With BEEF-vdW, we obtain for C22H10Cl4N2 in P-1, triclinic (at 1.5 GPa) (remark: doubtful) an orientationally averaged effective hole mass (harmonic average) of 3.309 m₀.